First-principles data

Compound & Symmetry & System & Theory & Remark & Intrinsic resistivity at 300 K [μΩ cm] \\
\hline
W$_{2}$P$_{3}$ & P$\bar{6}$m2, no. 187 & - & DFT-PBEsol & - & 32 \\
YAuNiGe2 & I-4m2 & on the lattice of YCuNiGe2 & DFT-PBEsol & - & 16 \\
AlHf$_{2}$Si$_{2}$ & Immm, no. 71 & - & DFT-PBEsol & - & 22 \\
ordered Ta$_{0.5}$Nb$_{0.5}$SiP & P4mm, no. 99 & - & DFT-PBEsol & - & 44 \\
Mo2CuAl5 & P4/mmm & - & DFT-r2SCAN & doubtful & 24 \\
Zr2NS & P63/mmc & - & DFT-PBEsol & - & 20 \\
IrPdLaGe$_{2}$ & I$\bar{4}$m2, no. 119 & fixed LaCoIrGe$_{2}$ cell & DFT-PBEsol & - & 45 \\
YScSe2 & R3m & - & DFT-PBEsol & doubtful & 45 \\
Mg2Pd & I4/mmm & - & DFT-r2SCAN & - & 5 \\
Ir$_{4}$ScY$_{3}$ & P4/mmm, no. 123 & - & DFT-PBEsol & doubtful & 3 \\
VHfCS & P$\bar{6}$m2, no. 187 & - & DFT-r2SCAN & - & 65 \\
ScGeTe & P4/nmm, no. 129 & - & DFT-PBEsol & - & 26 \\
Cu$_{2}$Mg$_{3}$ & P$\bar{3}$m1, no. 164 & - & DFT-r2SCAN & - & 7 \\
ZnPt$_{2}$Ru & I$\bar{4}$m2, no. 119 & - & DFT-PBEsol & - & 45 \\
TaNbGe & I4mm & - & DFT-PBEsol & - & 23 \\
Al$_{3}$NiCoRu & P4mm, no. 99 & under biaxial strain of +2% in the (001) plane, other dimensions fixed & DFT-r2SCAN & - & 10 \\
Mo$_{5}$Nb & Cmmm, no. 65 & - & DFT-PBEsol & - & 5 \\
Al$_{2}$WV$_{3}$C$_{2}$ & P3m1, no. 156 & - & DFT-r2SCAN & - & 20 \\
RhB (rhodium monoboride) & Immm, no. 71 & - & DFT-PBEsol & - & 37 \\
Al$_{2}$NiSc & Cmcm, no. 63 & - & DFT-PBEsol & - & 19 \\
MoTaSi & P$\bar{6}$2m, no. 189 & - & DFT-r2SCAN & - & 58 \\
Al$_{3}$Cu$_{2}$IrY$_{3}$ & P$\bar{6}$2m, no. 189 & - & DFT-r2SCAN & - & 95 \\
ordered W$_{0.5}$Mo$_{0.5}$Pt & P4/mmm, no. 123 & - & DFT-PBEsol & - & 24 \\
SrPtGa3 & I4mm & - & DFT-r2SCAN & - & 18 \\